Calculated properties

Formula  System  Functional  Remark  Bader charge on O in the ground state [e]  Bader atomic charge q(O) in the core-hole final state, hole charge counted [e]
hydroxyl-covered monoclinic HfO$_{2}$($\bar{1}$11) with OH densities of 2.3 nm⁻² (terminal) and 2.3 nm⁻² (bridging)  surface O atom (bonded to 2 Hf; 0.7 Å below the adsorbate-free surface's top heavy atom) beside the adsorbed product of the step O-H* + O-MoO2Cl* → (O)2MoO2* + HCl (earlier: MoO2Cl2 binds at O-H and loses Cl as HCl), surface concentration Γ = 0.76 nm⁻²  r²SCAN on r²SCAN+rVV10 geometries  the product may have lower forms  -1.20  -0.72